Computed values

compound & case & theory & remark & ε(+1/0) − E$_{VBM}$, In$_{0.5}$Ga$_{0.5}$As [eV] & E$_c$ − E(+1/0), In$_{0.5}$Ga$_{0.5}$As [eV] & ε(+1/0) − E$_{VBM}$, InP [eV] & E$_c$ − E(+1/0), InP [eV] & ε(+1/-1) − E$_{VBM}$, In$_{0.5}$Ga$_{0.5}$As [eV] & E$_c$ − E(+1/-1), In$_{0.5}$Ga$_{0.5}$As [eV] \\
\hline
interstitial hydrogen close to the interface between pseudomorphic In$_{0.5}$Ga$_{0.5}$As and InP(001) & d = 8.9 Å from interface 1 into In$_{0.5}$Ga$_{0.5}$As, 1 As bond(s) for q = +1, 1 Ga bond(s) for q = -1 & HSE & one site in one model; one charge is only metastable; this method missed its lab check & 1.09 & -0.58 & 1.56 & -0.24 & 0.76 & -0.24 \\